Computed values

W2MoSi6 (C2/m, No. 12) / PBE / formation energy -0.39 eV/atom
Ta2VSi6 (C222, No. 21) / PBE / formation energy -0.46 eV/atom
HfTaNbC3 (Imm2, No. 44) / PBEsol / formation energy -0.80 eV/atom
Al2GeSiO7 (Cm, No. 8) / SCAN (remark: doubtful: it includes the strain energy of another functional's geometry) / formation energy -2.84 eV/atom
In3As2Sb (I-4m2) / PET-OMAD-S (machine-learned potential) / formation energy -0.14 eV/atom
Sr2HfTiO6 (I4/m) / PBE / formation energy -3.25 eV/atom
TaRhTe2S2, atomically thin sheet / PET-MAD-S 1.6 (machine-learned potential) / formation energy -0.75 eV/atom
CoCuSi2 (Pmc21, No. 26) / LDA (remark: doubtful: it includes the strain energy of another functional's geometry) / formation energy -0.31 eV/atom
Mo2S3Se (Cm, No. 8) / PET-MAD-S 1.6 (machine-learned potential) (remark: doubtful: it includes the strain energy of another functional's geometry) / formation energy -0.92 eV/atom
Co2PdNi (Pmmm, No. 47) / PBE (remark: doubtful: it includes the strain energy of another functional's geometry) / formation energy 0.08 eV/atom
CaY2Te2Se2 (P2/m, No. 10) / RPBE / formation energy -1.69 eV/atom
La2BiGaBr3 (P4/mmm, No. 123) / PET-OMAD-S (machine-learned potential) / formation energy -1.06 eV/atom
Hf2Ti2NbC2N3 (Imm2, No. 44) / r²SCAN+rVV10 (remark: doubtful: it includes the strain energy of another functional's geometry) / formation energy -1.58 eV/atom
TaNbN2 (Pmm2, No. 25) / PBE (remark: doubtful: it includes the strain energy of another functional's geometry) / formation energy -1.22 eV/atom
Hg3Zn5Se8 (Pm) / PBE+D3(BJ) (remark: doubtful: it includes the strain energy of another functional's geometry) / formation energy -0.45 eV/atom
BaSr2HfTi2O9 (P-3m1, No. 164) / SevenNet-l3i5 (machine-learned potential) / formation energy -3.20 eV/atom